First-principles data

* Cu2PtMn in I4/mmm, uniaxially strained by +4.5% along [110]: HSE density of states within about 0.2 eV of the Fermi level 0.269 states/eV per atom, spin polarisation near the Fermi level -23.69 %, largest spin moment on one atom 4.399 μB, energy relative to the unstrained cell 11.75 meV/atom, uniaxial stress, positive in tension 5.384 GPa
* Ti3Cu4Si2 in P-62m: r²SCAN (remark: doubtful) phonon-limited resistivity at 300 K 73.8 μΩ cm
* Pb3SnSSe3 in Cm: optB86b-vdW (remark: doubtful: it includes the strain energy of another functional's geometry) formation energy -0.57 eV per atom
* LaSc2Zn in P4/mmm: r²SCAN density of states within about 0.2 eV of the Fermi level 1.179 states/eV per atom, Drude plasma energy (mean over directions) 3.715 eV, Drude plasma energy (in the basal plane) 4.082 eV, Drude plasma energy (along c) 2.843 eV, resistivity times mean free path, ρλ (mean over directions) 13.54 10⁻¹⁶ Ω m², resistivity times mean free path, ρλ (in the basal plane) 11.92 10⁻¹⁶ Ω m²
* KRbNaSb in F-43m: PET-OMat-S+D3(BJ) (machine-learned potential) lowest optical phonon at the zone centre (negative if imaginary) 25.39 cm⁻¹
* Li2TeIBr5 in Cm, +2% uniaxial deformation along [100], cell otherwise fixed: PET-OMat-S+D3(BJ) (machine-learned potential) lowest optical phonon at the zone centre (negative if imaginary) 55.20 cm⁻¹
* GaCsH2 in Cmcm: BLYP (remark: doubtful: it includes the strain energy of another functional's geometry) formation energy -0.36 eV per atom
* SnTi2Sr3O9 in P-3m1, uniaxially strained by -2.4% along [11-20]: GGA-PBEsol volume 12.2 Å³ per atom